First-principles data

We ran HSE06 on the (111) surface plane of lithium hexahydridoplatinate(IV) in Fm-3m, No. 225 (3.8 Å thick layer) and found that its computed energy band gap is 4.8 eV.
We ran rVV10 on Si4SOSe6 in Cm, No. 8 and found that its conduction-band effective mass is 0.76 m_0.
When In_Ga (next to 8 Ga and 4 La) in LaScGa6 in P4/mmm, No. 123 (1/24 substitution) is calculated with r²SCAN, the ΔE_sub is 0.2 eV.
When Ta_Nb⁰ in TaNb2WS8 in Imm2, No. 44 (24-site supercell, all Δμ = 0 relative to the elemental phases) is calculated with LDA (remark: doubtful: it includes the strain energy of another functional's geometry), the defect formation enthalpy ΔH_f is 0.0 eV.